r2SCAN+SOC predicts that Ba8SbP3 [Amm2] (remark: doubtful: the cell and its end members may not have kept one structure) has an energy of mixing from Ba2Sb and Ba2P in the I4/mmm structure of 17.03 meV/atom.
DFT (LDA) predicts that Ba4SbP [Cmcm] (remark: doubtful: it includes the strain energy of another functional's geometry) has an energy of mixing from Ba2Sb and Ba2P in the I4/mmm structure of 29.11 meV/atom.